Simulation summary

r2SCAN meta-GGA predicts that H at the coincidence interface of Ru(0001) with bcc Ta(110) (most stable interstitial site, one solute atom per 0.76 nm², matched at 6:5 surface cells, rotated by 19.5°, Ta strained by 0.2% and -1.8%) (remark: not checked against measurements; an idealized interface, with no sites tried inside the Ta) has an E_seg vs. interstitial solute in bulk Ru (E_seg < 0: segregation favored) of -0.63 eV.